| compound | space group | functional | remark | result |
|---|---|---|---|---|
| monoclinic ordered La2Se2.5S0.5 | Pm, No. 6 | DFT (r2SCAN) | - | directionally averaged hole effective mass (harmonic mean) 0.782 m_e |
| orthorhombic Ba1 O3 Sr2 | Immm, No. 71 | AM05 | doubtful | directionally averaged hole effective mass (harmonic mean) 0.894 m_e |
| Cd2TiO4 | C2/m | PBEsol+U | doubtful | directionally averaged hole effective mass (harmonic mean) 2.446 m_e |
| orthorhombic bismuth niobate (BiNbO4) | Cmc21, No. 36 | AM05 | - | directionally averaged hole effective mass (harmonic mean) 1.506 m_e |
| monoclinic O16 Ta3 V1 Zn6 | Cm, No. 8 | r2SCAN+D3(BJ)-ATM | - | directionally averaged hole effective mass (harmonic mean) 2.229 m_e; ΔE_mix vs. Cmce Zn3V2O8 and Cmce Zn3Ta2O8 -0.318 meV atom⁻¹ |
| monoclinic Cu1 Se2 Y1 | P2/m, No. 10 | DFT (r2SCAN) | - | directionally averaged hole effective mass (harmonic mean) 0.391 m_e |
| monoclinic ordered FrRb1.5K0.5H3 | Cm, No. 8 | r2SCAN+rVV10 | - | directionally averaged hole effective mass (harmonic mean) 0.765 m_e; ΔE_mix vs. P-3m1 FrK2H3 and P-3m1 FrRb2H3 1.548 meV atom⁻¹ |
| monoclinic ordered Sr1.5Ca1.5Ga2As4 | C2, No. 5 | DFT-PBEsol | - | directionally averaged hole effective mass (harmonic mean) 0.194 m_e; Hill shear modulus 26.96 GPa; Hill-averaged Young's modulus 68.29 GPa; maximum zone-centre vibrational frequency of the computational cell 251.1 cm-1; ΔE_mix vs. C2/c Ca3Ga2As4 and C2/c Sr3Ga2As4 5.754 meV atom⁻¹; Hill-averaged Poisson ratio 0.267 |